DFT results

According to GGA-PBE, Sb (space group Pm-3m) has an average vF of 15.63 10⁵ m/s.